Calculated properties

| formula | space group | system | functional | remark | result |
|---|---|---|---|---|---|
| SSeSn | C2/m | 2D form, 2 layers | HSEsol | - | ionisation energy 6.72 eV |
| PdY3Zn2 | P4/mmm | (110) slab, 7.5 Å film | HSE06 | doubtful | density of states within about 0.2 eV of the Fermi energy 0.765 states/eV per atom |
| AgMn2Pd6 | C2/m | (100) slab, 8.2 Å film | r²SCAN | not the ground state | work function φ 4.35 eV |
| Ba2SrCaS4 | Cmmm | - | PBEsol | - | elastic-constant Debye temperature TD 301.0 K |
| Al10Hg2NbTaTi2 | Pmm2 | close pair | PET-MAD-S 1.6 (machine-learned potential) | - | pair interaction energy (negative = attractive) -0.747 eV |
| Co2Ru3 | P-3m1 | - | MACE-MPA-0 (machine-learned potential) | - | cell volume per atom 12.9 Å3/atom |
| Al2MnV | P4/mmm | neutral He_{i} center, 32-atom cell | PBEsol | doubtful: the cell isn't fully relaxed | density of states within about 0.4 eV of the Fermi energy 0.709 states/eV per atom; degree of spin polarisation around EF -4.96 %; total spin magnetic moment of the cell 17.91 μB; largest single-site spin moment (m_max) 2.321 μB |
| Al2Cr | Cmcm | neutral V_{Al} center (next to 10 Al and 4 Cr), 48-atom cell | r²SCAN | - | density of states within about 0.4 eV of the Fermi energy 0.327 states/eV per atom; degree of spin polarisation around EF -0.44 %; total spin magnetic moment of the cell 0.171 μB; largest single-site spin moment (m_max) 2.594 μB |
| CoMg2RhSb2 | C2/c | Bi_{Sb} center, 1 in 8 | r²SCAN | - | density of states within about 0.4 eV of the Fermi energy 0.455 states/eV per atom; degree of spin polarisation around EF 1.65 %; total spin magnetic moment of the cell 5.004 μB; largest single-site spin moment (m_max) 1.298 μB |
| NbSe5Te3W3 | P3m1 | neutral Li_{i} center, 36-atom cell, from the pure elements | r²SCAN+rVV10 | - | E_form -0.85 eV |
| AlMo14W | P4/mmm | - | vdW-DF-C09 | - | density of states within about 0.4 eV of the Fermi energy 0.592 states/eV per atom |
| AlB8Mg3 | P6/mmm | neutral B_{Al} center, 48-atom cell | PBEsol+D3 | - | density of states within about 0.4 eV of the Fermi energy 0.204 states/eV per atom |
| Bi2Pb2Po2S3 | P-3m1 | P_{Po} center, 1 in 8 | rVV10 | - | computed largest energy gap near the Fermi level 0.348 eV; computed ε(lowest unoccupied) − ε(highest occupied) 0.000 eV |
| AlB2-type B2Y | P6/mmm | Se_{B} center, 1 in 36 | PBEsol | - | density of states within about 0.4 eV of the Fermi energy 0.322 states/eV per atom |
| BaRuV2O8 | P-3m1 | - | r²SCAN | - | density of states within about 0.4 eV of the Fermi energy 0.208 states/eV per atom; degree of spin polarisation around EF -98.12 %; largest single-site spin moment (m_max) 1.214 μB |
| BaGaIr2Sn | P4/nmm | (100) slab, 6.6 Å film | PBEsol | - | work function φ 3.62 eV |
| AgLa2Ni | P21/m | neutral La_{i} center, 32-atom cell, from the pure elements | SG4 | doubtful: it includes the strain energy of another functional's geometry | E_form 0.88 eV |
| Ba2V3O9 | P21 | Sr substituting for Ba (10-fold site), 1 in 4 | r²SCAN+rVV10 | doubtful: it includes the strain energy of another functional's geometry | ΔE_sub 0.12 eV |
| HfZrGe2 | Pmc21 | - | PBEsol | - | density of states within about 0.2 eV of the Fermi energy 0.208 states/eV per atom |
| La3PtTe2 | I4/mmm | (100) slab, 8.9 Å film | r²SCAN | - | mean distance to the closest neighbouring atom 2.987 Å; z_max − z_min of the slab's atomic positions 7.516 Å; separation of the closest pair of atoms 2.727 Å |
| LaRuIrAs2 | I-4m2 | - | HSE06 | - | cell volume per atom 19.1 Å3/atom |
| Ag2SrTe2 | P-3m1 | - | HSE06 | - | computed largest energy gap near the Fermi level 1.879 eV; computed ε(lowest unoccupied) − ε(highest occupied) 1.879 eV |
| PdRh2Zn9 | P4/mmm | neutral V_{Pd} center, 48-atom cell | HSEsol | - | density of states within about 0.4 eV of the Fermi energy 0.288 states/eV per atom |
| As2Ga4InSb3 | I-4m2 | (100) slab, 4.3 Å film | PBEsol | - | computed E_gap 0.51 eV |
| V2W | P63/mmc | - | HSE06 | - | density of states within about 0.4 eV of the Fermi energy 0.428 states/eV per atom |
| Al2CoNi2 | - | (10-11)-oriented film, about 9 Å thick (on the ordered crystal's own axes), with Cu for the outermost Al | HSE12s | - | computed E_gap 0.00 eV |
| Ba2CdO2S2Zn | P3m1 | (11-20) slab, 8.2 Å film | r²SCAN | - | electron affinity (EA) 1.84 eV |
| β-O7Si2Y2 | - | La_{Y} center, 1 in 6 | PBEsol | - | ΔE_sub 0.38 eV |
| As2LaNiRu | P4/nmm | - | r²SCAN | - | density of states within about 0.2 eV of the Fermi energy 0.573 states/eV per atom |
| Ge3C2 | Imm2 | (110) surface, 4.9 Å film | HSE06 | doubtful: it includes the strain energy of another functional's geometry | surface formation energy 1.72 J/m² |
| V2IrC | R3m | (11-20) surface, 4.2 Å film | HSEsol | - | density of states within about 0.2 eV of the Fermi energy 0.697 states/eV per atom |
| CNb6P2 | C2/m | neutral V_{Nb} center (3-fold site), 27-atom cell | optB88-vdW | - | density of states within about 0.4 eV of the Fermi energy 0.544 states/eV per atom |